formula & space group & theory & calculated VBM–CBM gap [eV] \\
\hline
BaHf₂O₆Sr & P4/mmm, No. 123 & DFT-r2SCAN & 4.25 \\